HSE06 predicts that AuCuF₄ in I4/mcm, No. 140 has a computed minimum direct band gap of 0.19 eV.

HSE06 gives CdSb₂F₁₂ in P1̄, No. 2 a computed minimum direct band gap of 6.57 eV, a computed electronic band gap E_g with SOC included of 6.53 eV and a computed minimum vertical band gap in the presence of SOC of 6.57 eV.